Simulation summary

Formula; Theory; d(C_ads–Rh_surf), shortest [Å]; d(O_ads–Rh_surf), shortest [Å]; d_max(C-C) within the adsorbate [Å]; C–O bond length in the adsorbate [Å]
CHCHCCHCHCHCO adsorbed on the Rh (100) facet; rev-vdW-DF2; 2.00; 2.18; 1.46; 1.34